Ti₃VC₂N₂ (No. 166) was studied in GFN1-xTB (tight binding), where its V/N equals 8.9 Å^3/atom.